Calculated properties

According to PBEsol, a neutral Li interstitial in In8P5Sb3 [Cm] (32-atom cell) has a calculated E_gap (HOMO-LUMO) of 0.000 eV. At the r2SCAN level, In substituting for Ge (5-fold site) in Y2TaPt4Ge3 [C222] (1 in 9) shows a ΔE_sub of 0.93 eV. According to r2SCAN, Mg incorporated on the In sublattice (Mg_In) in InGa4AlP6 [#5] (1 in 4) has a lattice parameter a of 5.529 Å, a unit-cell edge length b of 16.56 Å, a lattice parameter c of 5.528 Å, a mean dopant–neighbour distance over the 4 closest atoms of 2.480 Å and a lattice volume change on a per-atom basis of -0.304 %. At the N12 level, the (001) surface of SrTeO4 [C2/c] (6.2 Å film) shows a valence band maximum below the vacuum level of 6.00 eV. At the PBEsol level, As incorporated on the S sublattice (As_S) (site 3 of 3) in Cd6S5Se [#47] (1 in 20) shows a ΔE_sub of 2.02 eV. According to PBEsol, Au incorporated on the Ir sublattice (Au_Ir) in Y4RuIr [#15] (1 in 4) has a ΔE_sub of 0.20 eV. At the PET-MAD-S 1.6 (machine-learned potential) level, MgLaIr2Ge2 [#164] shows a mean atomic volume of 18.8 Å^3/atom. According to r2SCAN, a neutral Te antisite on the I site (Te_I) in Cs2TeCl4I2 [#87] (36-atom cell) has a mean outward NN displacement Δr around the defect of -0.220 Å and a max. displacement of host atoms of 0.220 Å.